First-principles data

Compound	System	Functional	Result
gaseous P(OEt)⁺	doublet, cation of: ethoxophosphorus	ωB97X-D3(BJ)	Hirshfeld charge q(P) 0.69 e; q<sub>Hirshfeld</sub>(OEt) 0.31 e; P Hirshfeld spin population 0.84; net Hirshfeld spin of the OC2H5 fragment 0.16
gaseous PO2Cl⁻	doublet, anion of: chlorodioxophosphorus	ωB97X-D3(BJ)	Hirshfeld charge q(P) 0.23 e; q<sub>Hirshfeld</sub> per O atom -0.46 e; Hirshfeld charge q(Cl) -0.31 e; P Hirshfeld spin population 0.52; per-atom O Hirshfeld spin population 0.16; Cl Hirshfeld spin population 0.16